Simulation summary

At the r2SCAN+U level, CuTa₁₂Mo₁₁O₄₈ in Fmm2 shows a largest atomic moment of 1.74 μB and a magnetisation of 0.00 T.
At the r2SCAN+U level, CrTiTaO6 in Cmm2 shows a largest atomic moment of 2.43 μB, a magnetisation of 0.00 T and a lead of parallel spins over the best other order of -4 meV per magnetic atom.
At the r2SCAN level, FeAlCrO₄ in P4₁22 shows a largest atomic moment of 3.39 μB, a magnetisation of 0.00 T and a lead of parallel spins over the best other order of -25 meV per magnetic atom.
At the r2SCAN+U level, LiGd₇Cu₁₅TaO₃₂ in P1 (remark: the magnetic order is undecided) shows a largest atomic moment of 6.89 μB, a magnetisation of 0.82 T and a lead of parallel spins over the best other order of 0.0 meV per magnetic atom.